Simulation summary

ZrCo₂P₂ in P-3m1, (11-20) surface plane, film thickness 3.6 Å by PBEsol -> work function 4.46 eV
Ca₂Pd₂Ge in C2/c, (010) surface plane, film thickness 11.2 Å by HSE06 (remark: doubtful: it includes the strain energy of another functional's geometry) -> surface energy 0.97 J/m²
YRhGe in Pnma by PBEsol -> density of states within about 0.4 eV of the Fermi level 0.527 states/eV per atom
USi2 in I41/amd, (100) surface, 7.7 Å film by r²SCAN+SOC -> surface energy 1.79 J/m²
Cs4AsI in R-3m, neutral Cs vacancy (next to 1 As), 24-atom cell, from the pure elements by LDA (remark: doubtful: it includes the strain energy of another functional's geometry) -> formation energy 1.45 eV
NaMgSb in P4/nmm, (001) surface plane, film thickness 7.6 Å by HSE06@PBE -> electron affinity 1.61 eV
Sn4PtS5Se5 in Cm, sheet, 2 layers by r²SCAN+D3(BJ) -> cleavage energy 0.30 J/m²
Sr₅Pd₂Sn in Fmmm by rev-vdW-DF2 -> density of states within about 0.4 eV of the Fermi level 0.554 states/eV per atom
Ag₂ClBr in I-42d, (110) surface plane, film thickness 6.4 Å by r²SCAN -> ionization potential 6.60 eV
Na₂LiAu₃ in P6₃/mmc, substitutional K impurity at the Na site, 1 in every 12 substituted by r²SCAN -> substitution energy 0.47 eV
PdSnSe₃ in P2₁/m, 2D form, 1L by r²SCAN+D3(BJ)-ATM -> work function 5.24 eV
K₂CuPbN₆O₁₂ in Fmmm, neutral K vacancy defect, simulation box of 44 atoms by PBEsol (remark: doubtful) -> density of states within about 0.4 eV of the Fermi level 0.170 states/eV per atom, net spin moment of the cell 2.964 μB
FeCo2Pt3Ni2 in P4mm by SevenNet-0 (machine-learned potential) -> bulk modulus 190 GPa
Y₂Rh₃Ge in R-3m, substitutional Ga impurity at the Ge site, 1 in every 4 substituted by HISS -> density of states within about 0.4 eV of the Fermi level 0.379 states/eV per atom
Ti₃Ni₃Ge₂Si in P-62m, (10-10) surface plane, film thickness 21.3 Å by HSE06 -> calculated band gap 0.00 eV
ScTiHf2Pd12 in I4/mmm by vdW-DF2 (remark: doubtful: it includes the strain energy of another functional's geometry) -> energy of mixing from ScHfPd6 and TiHfPd6 in the P4/mmm structure -8.428 meV/atom
Ga₇AlTe₄Se₄ in P3m1, substitutional Si impurity at the Ga site (site 5 of 7), 1 in every 21 substituted by r²SCAN+rVV10 -> substitution energy 1.57 eV
Ti2WCu in P4/mmm, (110) surface, 6.7 Å film by r²SCAN -> surface energy 2.35 J/m²
AgFeO2 in C2/c, (001) surface, 5.0 Å film by r²SCAN -> net magnetic moment 0.77 μB per atom
La₂Pd₂SiAs in P-6m2, (11-20) surface plane, film thickness 10.7 Å by vdW-DF-cx -> calculated band gap 0.00 eV
Ti₃Nb₂ in I4/mmm by r²SCAN -> density of states within about 0.4 eV of the Fermi level 1.524 states/eV per atom
ZrSnSe4 in Imm2, sheet, 1 layer by rVV10 -> formation energy -0.71 eV per atom
MgPt₅Pd₂ in C2/m, substitutional In impurity at the Pd site, 1 in every 8 substituted by r²SCAN -> density of states within about 0.4 eV of the Fermi level 0.815 states/eV per atom
Co₂AgAl₄ in R-3m by r²SCAN (remark: doubtful: it includes the strain energy of another functional's geometry) -> formation energy -0.14 eV per atom